{"formula": "HfI4 on a-SiO2 with 2.1 OSiMe3 and 2.1 OH per nm²", "case": "intact molecule, surface coverage 0.69 nm^-2", "xc": "r2SCAN+rVV10", "remark": "not checked against measurements; distant slab atoms move, so it may depend on the cell's size; one small patch, and a learned potential made the glass; the surface is metastable, as it has a lower form", "binding energy to the surface (negative if bound) [eV]": -1.31}
{"formula": "the gas-phase dissociation BFBr → BBr + F", "xc": "r2SCAN-D4//ωB97X-D3(BJ)", "remark": "not checked against measurements", "bond strength (BDE, 0 K) [eV]": 5.85}
{"formula": "POF3(ads) → PF3(ads) + O(ads) on the Ru(0001) surface", "xc": "RPBE//rev-vdW-DF2", "remark": "not checked against measurements", "reaction energy relative to isolated adsorbed species, without coadsorbate interactions [eV]": -1.19}
{"formula": "amorphous In-Ga oxide (In:Ga = 1:1)", "case": "In atom (bonded to 5 O and 1 H; to 6 O without the defect; 2.01 Å from the defect) at an O vacancy holding two H (charge +2; as one H on metal and a hydroxyl; the missing O was bonded to 1 In and 2 Ga; nearest metals Ga at 1.6 Å, In at 2.1 Å, Ga at 2.7 Å, Ga at 3.0 Å and In at 3.2 Å)", "xc": "LAK on r2SCAN geometries", "remark": "such values missed their lab check, which had only other elements; a learned potential made the glass", "¹¹⁵In quadrupolar coupling constant C_Q [MHz]": 198}
{"formula": "Mo segregated at the Σ5 (210)[001] symmetric tilt grain boundary in fcc Cu", "case": "area per solute atom of 0.86 nm²", "xc": "RPBE", "remark": "only its sign in r2SCAN was checked against measurements", "Rice-Wang strengthening energy per solute atom (positive = strengthening, negative = embrittling), solute in its most stable site on either fracture surface [eV]": -0.18}
{"formula": "bare Ir(111)", "case": "C atom (bonded to 3 H and N; one of 8 alike) of intact adsorbed Ti(NMe2)4, coverage 0.98 per nm²", "xc": "PBEsol ΔSCF on r2SCAN+rVV10 geometries", "remark": "not checked against measurements", "ΔBE(C 1s) relative to C bound to 3 H and N in TDMAT vapor, with the surface's pre-adsorption work function φ added [eV]": -0.07}
{"formula": "Mo Σ5 (001) twist GB (bcc) with O", "case": "best interstitial site found, one segregated atom per 0.99 nm² of boundary plane", "xc": "DFT-r2SCAN", "remark": "this method missed its lab check", "solute segregation energy, referenced to an interstitial site in bulk Mo (negative values favour segregation) [eV]": -2.71}
{"formula": "the reaction RhCl(PF3)2* + Al(CH3)2* → Al(CH3)2Cl* + Rh(PF3)2* on Al/Rh-terminated RhAl(110)", "xc": "r2SCAN+rVV10//rev-vdW-DF2", "remark": "the same calculation in rev-vdW-DF2 missed its lab check; only an estimate, as no saddle converged; the top lies below the separated reactants or products", "E_act vs. separately adsorbed reactants [eV]": -0.20}
{"formula": "reaction 2 Ni(Me-amd)2(g) + 1/2 Si2H6(g) → Ni2Si(s) + 4 CH3CHNCH3(g) + 4 HCN(g) + 7/2 H2(g)", "case": "Me-amd: N,N'-dimethylacetamidinate", "xc": "r2SCAN+rVV10//rev-vdW-DF2", "remark": "this method missed its lab check, putting depositions too far uphill", "electronic energy change of the reaction, ΔE [eV]": 4.73, "reaction free energy at 200 °C with each gas at 1 bar [eV]": -2.43, "reaction free energy at 300 °C with each gas at 1 bar [eV]": -3.71, "reaction free energy at 400 °C with each gas at 1 bar [eV]": -4.99}
{"formula": "gas-phase fragmentation of the C2H3⁻ anion to H⁻ and neutral CH2C", "case": "parent molecule: vinyl radical", "xc": "ωB97M-V//ωB97X-D3(BJ)", "remark": "not checked against measurements", "D(0 K) [eV]": 3.18}
{"formula": "wurtzite GaN", "sg": "P63mc", "case": "F on N's site next to O on N's site, in its lowest form at each charge", "xc": "DFT-HSE06", "remark": "not checked against measurements", "charge-state +1 relaxation volume, Fermi level pinned to the valence band edge [Å^3]": 6.1, "charge-state +1 relaxation volume, Fermi level pinned to the conduction band edge [Å^3]": 12.2, "sensitivity of the defect formation energy to biaxial tensile strain in the (001) plane, charge state +1, electron chemical potential at the VBM [meV/%]": -208, "strain sensitivity of the defect formation energy under [100] uniaxial tensile stress, signed minimum over orientations (q = +1, Fermi level at VBM) [meV/%]": -81, "strain coefficient of the formation energy (tension positive) for uniaxial loading along [100] with free lateral relaxation, most positive over orientations, charge +1, Fermi level at EV [meV/%]": -50}
{"formula": "amorphous InGaZnO4", "case": "Zn atom (bonded to 4 O; 3.14 Å from the defect) at interstitial H (charge -1; as a hydroxyl; nearest metals Ga at 2.4 Å, In at 2.5 Å, In at 2.7 Å, In at 2.9 Å and In at 3.1 Å)", "xc": "LAK on r2SCAN geometries", "remark": "such values missed their lab check; a learned potential made the glass; metals trap two of the electrons, and in HSE06 such forms are almost never as stable as charge +1; includes a lasting rearrangement of the glass", "⁶⁷Zn quadrupolar coupling constant C_Q [MHz]": 30.6}